Within HSE06, the (100) surface of Li3ClI2 (space group Imm2) (6.4 Å film) is found to have an average nearest-neighbor distance of 2.441 Å, an extent of the slab's atomic coordinates along the surface normal of 4.640 Å and a minimum interatomic distance of 2.265 Å.
The (100) facet of tetragonal TiNi<sub>2</sub>Al<sub>5</sub> (space group I4/mmm, #139) (thickness t = 3.9 Å) was studied in r²SCAN, where its average nearest-neighbor distance equals 2.428 Å, its extent of the slab's atomic coordinates along the surface normal equals 2.067 Å and its minimum interatomic distance equals 2.358 Å.
Within r²SCAN, the (001) facet of alpha-TeVO<sub>4</sub> (thickness t = 12.1 Å) is found to have an average nearest-neighbor distance of 1.811 Å, an extent of the slab's atomic coordinates along the surface normal of 10.86 Å and a minimum interatomic distance of 1.596 Å.
The (0001) facet of hexagonal VPt<sub>3</sub> (space group P6<sub>3</sub>/mmc, #194) (thickness t = 6.7 Å) was studied in r²SCAN, where its average nearest-neighbor distance equals 2.649 Å, its extent of the slab's atomic coordinates along the surface normal equals 4.491 Å and its minimum interatomic distance equals 2.601 Å.
Within r²SCAN, the (11-20) facet of trigonal GaAl<sub>2</sub>N<sub>2</sub>P (space group P3m1, #156) (thickness t = 8.3 Å) is found to have an average nearest-neighbor distance of 1.945 Å, an extent of the slab's atomic coordinates along the surface normal of 8.047 Å and a minimum interatomic distance of 1.815 Å.
A (100) film of CaAu2Si2 (about 11 Å thick, with Ag for the outermost Au) was studied in PBEsol, where its average nearest-neighbor distance equals 2.567 Å, its separation of the outermost nuclei along the surface normal equals 8.843 Å and its first-neighbor distance from a substitutional site to the film's host atoms equals 2.479 Å.
The (100) facet of orthorhombic Ru<sub>3</sub>Rh (space group Imm2, #44) (thickness t = 6.7 Å) was studied in r²SCAN, where its average nearest-neighbor distance equals 2.558 Å, its extent of the slab's atomic coordinates along the surface normal equals 5.263 Å and its minimum interatomic distance equals 2.518 Å.
The (10-10) facet of hexagonal FeAl<sub>6</sub>Si<sub>2</sub> (space group P-62m, #189) (thickness t = 5.8 Å) was studied in r²SCAN, where its average nearest-neighbor distance equals 2.498 Å, its extent of the slab's atomic coordinates along the surface normal equals 4.107 Å and its minimum interatomic distance equals 2.453 Å.
The (100) facet of tetragonal Mg<sub>2</sub>Cd<sub>3</sub>Te<sub>5</sub> (space group I-4m2, #119) (thickness t = 9.2 Å) was studied in r²SCAN, where its average nearest-neighbor distance equals 2.771 Å, its extent of the slab's atomic coordinates along the surface normal equals 7.425 Å and its minimum interatomic distance equals 2.737 Å.
The (110) surface of CoNi5Cu4 (space group P4/mmm) (5.2 Å film) was studied in r²SCAN, where its average nearest-neighbor distance equals 2.443 Å, its extent of the slab's atomic coordinates along the surface normal equals 3.514 Å and its minimum interatomic distance equals 2.405 Å.
Within r²SCAN, the (110) facet of tetragonal BaY<sub>2</sub>Ag<sub>3</sub> (space group P4/mmm, #123) (thickness t = 7.9 Å) is found to have an average nearest-neighbor distance of 3.071 Å, an extent of the slab's atomic coordinates along the surface normal of 6.208 Å and a minimum interatomic distance of 2.953 Å.
Within PBEsol, a (111) film of YbPb3 (about 8 Å thick, with Pd for the outermost Pb) is found to have an average nearest-neighbor distance of 2.836 Å, a separation of the outermost nuclei along the surface normal of 5.141 Å and a first-neighbor distance from a substitutional site to the film's host atoms of 2.678 Å.
The (101) facet of tetragonal La<sub>2</sub>NiGa<sub>10</sub> (space group I4/mmm, #139) (thickness t = 8.5 Å) was studied in r²SCAN, where its average nearest-neighbor distance equals 2.611 Å, its extent of the slab's atomic coordinates along the surface normal equals 8.008 Å and its minimum interatomic distance equals 2.363 Å.
Within HSE06, the (010) facet of monoclinic Mg<sub>2</sub>Zn<sub>2</sub>Se<sub>3</sub>Te (space group Cm, #8) (thickness t = 4.2 Å) is found to have an average nearest-neighbor distance of 2.444 Å, an extent of the slab's atomic coordinates along the surface normal of 3.410 Å and a minimum interatomic distance of 2.383 Å.
Within r²SCAN, the (110) facet of tetragonal IrCoGa<sub>2</sub> (space group P4/mmm, #123) (thickness t = 4.2 Å) is found to have an average nearest-neighbor distance of 2.533 Å, an extent of the slab's atomic coordinates along the surface normal of 2.405 Å and a minimum interatomic distance of 2.528 Å.
The (110) facet of tetragonal Y<sub>3</sub>ScIr<sub>4</sub> (space group P4/mmm, #123) (thickness t = 6.9 Å) was studied in r²SCAN, where its average nearest-neighbor distance equals 2.824 Å, its extent of the slab's atomic coordinates along the surface normal equals 5.055 Å and its minimum interatomic distance equals 2.659 Å.
The (010) surface of BeCuGaSe3 (space group Cm) (3.8 Å film) was studied in HSE06, where its average nearest-neighbor distance equals 2.218 Å, its extent of the slab's atomic coordinates along the surface normal equals 2.458 Å and its minimum interatomic distance equals 2.136 Å.
The (11-20) facet of trigonal Ta<sub>2</sub>NbWC<sub>2</sub> (space group P3m1, #156) (thickness t = 9.3 Å) was studied in r²SCAN, where its average nearest-neighbor distance equals 2.122 Å, its extent of the slab's atomic coordinates along the surface normal equals 7.731 Å and its minimum interatomic distance equals 2.039 Å.
The (001) facet of tetragonal Ta<sub>2</sub>Ru (space group I4/mmm, #139) (thickness t = 9.7 Å) was studied in r²SCAN, where its average nearest-neighbor distance equals 2.687 Å, its extent of the slab's atomic coordinates along the surface normal equals 7.803 Å and its minimum interatomic distance equals 2.653 Å.
Within HSE06, the (11-20) surface of CsTlTe (space group P3m1) (12.4 Å film) is found to have an average nearest-neighbor distance of 3.317 Å, an extent of the slab's atomic coordinates along the surface normal of 10.63 Å and a minimum interatomic distance of 3.007 Å.
The (11-20) facet of rhombohedral Si<sub>4</sub>C<sub>3</sub>Sn (space group R3m, #160) (thickness t = 5.0 Å) was studied in r²SCAN, where its average nearest-neighbor distance equals 1.899 Å, its extent of the slab's atomic coordinates along the surface normal equals 4.445 Å and its minimum interatomic distance equals 1.613 Å.
Within r²SCAN, the (001) facet of orthorhombic TiPdSi (space group Pnma, #62) (thickness t = 11.0 Å) is found to have an average nearest-neighbor distance of 2.478 Å, an extent of the slab's atomic coordinates along the surface normal of 9.581 Å and a minimum interatomic distance of 2.399 Å.
The (100) facet of tetragonal HfPd<sub>2</sub>Cu (space group I4/mmm, #139) (thickness t = 7.9 Å) was studied in r²SCAN, where its average nearest-neighbor distance equals 2.726 Å, its extent of the slab's atomic coordinates along the surface normal equals 5.943 Å and its minimum interatomic distance equals 2.711 Å.
Within r²SCAN, the (100) surface of CaAu2GaGe (space group P4/nmm) (6.4 Å film) is found to have an average nearest-neighbor distance of 2.667 Å, an extent of the slab's atomic coordinates along the surface normal of 4.837 Å and a minimum interatomic distance of 2.504 Å.